First-principles data

Ti$_3$Sc$_2$Ca$_3$O$_{12}$ in Ia$\bar{3}$d, #230
functional: r2SCAN meta-GGA
rigidity modulus: 62 GPa
Young's modulus of elasticity: 158 GPa

NaCu5As2S8 in Pm, (010) surface
functional: r2SCAN meta-GGA
remark: may be polar
surface energy γ: 0.28 J/m²

BaHfSe3 in Pnma
functional: r2SCAN+rVV10
average volume per atom: 27.1 Å³ per atom

BeHoSi in P$\bar{6}$m2, #187
functional: r2SCAN meta-GGA
average energy of a set of vacancies: 2.68 eV

KNbTe2 in P-6m2, (0001) surface
functional: r2SCAN+rVV10
surface energy γ: 0.58 J/m²

NaCsSiAs$_2$(010) slab in Cmme, #67
functional: r2SCAN+rVV10
IE (semilocal DFT): 1.87 eV
semilocal electron affinity χ = E$_{vac}$ − E$_C$: 0.79 eV

MoCd$_8$Hg$_3$AsTe$_8$Se$_3$(110) slab in P1, #1
functional: r2SCAN+rVV10
surface energy γ: 0.34 J/m²

NiRaC$_2$ in P4/nmm, #129
functional: r2SCAN meta-GGA
mass density: 5.72 g/cm3
E$_{compound}$ − E$_{competing}$ phases: 0 meV per atom
cohesion energy: 5.39 eV atom⁻¹